Computed values

Compound	Symmetry	Method	V/N [Å³ per atom]
CdCl2-type cadmium dibromide	-	PET-MAD-S 1.6+D3(BJ) (machine-learned potential)	28.7
AgPb	Pm-3m	r2SCAN meta-GGA	23.8
GaIn₂AlTe₄	I222	PET-MAD-S 1.6 (machine-learned potential)	30.3
PbBi	P4/mmm	r2SCAN+SOC	32.0